| compound | symmetry | case | theory | remark | result |
|---|---|---|---|---|---|
| W | Pm-3n | interstitial P (P_i) diffusion | PBEsol on rescaled r2SCAN geometries | not checked against measurements | 3D migration energy barrier E_m without zero-point correction 0.49 eV; 3D diffusion barrier with r2SCAN zero-point correction 0.47 eV |
| VSi2 | P6222 | interstitial B (B_i) diffusion | r2SCAN meta-GGA | not checked against measurements; reaching this path from the most stable site may cost more | 3D migration energy barrier E_m without zero-point correction 2.43 eV; activation barrier for 3D migration including zero-point vibrational energy 2.39 eV |
| MoN | Pnma | interstitial C (C_i) diffusion, in its equilibrium configuration C kicks out a host N atom and occupies its site | r2SCAN+rVV10 on rescaled r2SCAN geometries | not checked against measurements; a lower path may have been missed; reaching this path from the most stable site may cost more | 3D migration energy barrier E_m without zero-point correction 3.72 eV; 3D diffusion barrier with r2SCAN zero-point correction 3.70 eV |